Compound; Space group; Theory; Mean Bader charge (La) [e]; Mean Bader charge (Pd) [e]; Mean Bader charge (Sb) [e]
monoclinic La2Pd6Sb; No. 12; DFT (r2SCAN); 1.58; -0.53; 0.03